Q: What does r2SCAN give for an interstitial N atom in nickel monosilicide (NiSi) (Pnma, #62) (lowest-energy site, N coordinated by 2 Si and 3 Ni)?
A: The shortest N-Si interatomic distance is 1.71 angstrom, the shortest N-Ni interatomic distance is 1.94 angstrom and the shortest distance from N to any Si site of the undistorted host lattice is 1.48 angstrom.

Task: estimate the r2SCAN result for an interstitial N atom in palladium silicide (Pd2Si) (P-62m, #189) (most stable position, N coordination: 2 Si).
Answer: shortest N-Si interatomic distance 1.77 angstrom and shortest distance from N to any Si site of the undistorted host lattice 1.75 angstrom

Q: What does r2SCAN give for a (131) twin boundary containing interstitial N atoms in TiSi2 (Strukturbericht C54) (1.37 nm⁻² solute, setting a < b < c)?
A: The nearest-neighbor N-Si distance (shortest) is 1.81 angstrom, the nearest-neighbor N-Ti distance (shortest) is 2.04 angstrom, the Bader charge on the nitrogen solute is -2.32 e and the normal expansion relative to the clean grain boundary is 0.07 angstrom.